Computed values

We ran PBE0@PBE on alpha-AsF6Na and found that its theoretical band-gap energy is 8.63 eV.
In the lab, In0.5Al0.5N (alloy, wurtzite, P63mc) shows an optical gap of 2.56 eV (film, sputtered on sapphire, degenerate n-type 10^20-10^21 cm-3, Burstein-Moss shifted). We ran HSE03 on ordered In0.5Al0.5N (#31) and found that its theoretical band-gap energy is 1.85 eV.
When a free-standing 2D crystal of ordered TiS0.5Se1.5 is calculated with HSE03, the theoretical band-gap energy is 0.00 eV.
When C3Si2 (#160) is calculated with rVV10, the theoretical band-gap energy is 0.00 eV.
We ran DFT (PBEsol) on KLiNb2O6 (#155) and found that its theoretical band-gap energy is 1.92 eV.
When Bi2Te3 (R-3m) is measured, the band gap is 0.13 eV (298 K). We ran GW (G0W0 from PBE) on Bi2Te3 (#166) and found that its theoretical band-gap energy is 0.48 eV.
We ran DFT (PBE) on CdMgO8W2 (#3) and found that its theoretical band-gap energy is 3.19 eV.
When MoS4Sn (#187) is calculated with PBE0@PBE, the theoretical band-gap energy is 1.18 eV.
We ran DFT (PBEsol) on BaO6SrZr2 (#25) and found that its theoretical band-gap energy is 3.24 eV.
We ran vdW-DF2 on Mn2PtPd3Ni6 (Pmm2) and found that its theoretical band-gap energy is 0.00 eV.
As measured, NiCr2O4 (Fd-3m) has an optical gap of 1.8 eV (spinel, ceramic, 298 K, direct-transition plot, UV-Vis absorption). We ran hybrid DFT (HSE06) on NiCr2O4 (Fd-3m) and found that its theoretical band-gap energy is 0.00 eV.
When Ba2NbO6Sc (#12) (fixed Ba2NdNbO6 cell) is calculated with PBEsol0, the theoretical band-gap energy is 4.68 eV.